[r²SCAN+rVV10] SiO₂(101) (α-cristobalite, 4.9 single silanols/nm²), band of the C-C stretch of CH3 bonded to C (mixed with the wag of CH2 bonded to C and Si; one mode per cell) at the reacting site after the step O-H* + Si(nPr)Cl3 → O-Si(nPr)Cl2* + HCl, 1.6 nm² cell (remark: such values missed their lab check in r2SCAN+rVV10; the product may have lower forms): harmonic wavenumber = 1047 cm-1, harmonic wavenumber with D in place of H = 866 cm-1
[r²SCAN+rVV10] clean Si(001)-2×1, band of the antisymmetric Si-H stretch of SiH2 bonded to Si (mixed with the Si-H stretch of SiH2 bonded to Ge and Si; one mode per cell) at the reacting site after the step Si2H6(g) → Si2H5* + H* (at the two atoms of one dimer (bare Si and bare Ge)), 2.4 nm² cell (remark: the product may have lower forms): harmonic wavenumber = 2219 cm-1, anharmonic wavenumber (Morse estimate) = 2140 cm-1, harmonic wavenumber with D in place of H = 1603 cm-1
[RPBE at r²SCAN's lattice] beta-silicon nitride, N interstitial (Nᵢ), charge +2, Cs symmetry, local vibrational mode: the only one, mainly a stretch of N-N: harmonic wavenumber = 1866 cm-1
[r2SCAN] monoclinic hafnia (P2₁/c), Nb-H pair (Nb_Hf–Hᵢ), charge 0, C1 symmetry, local vibrational mode: the 2nd highest of 3: harmonic wavenumber = 1238 cm-1, harmonic wavenumber (D in place of the defect's H) = 901 cm-1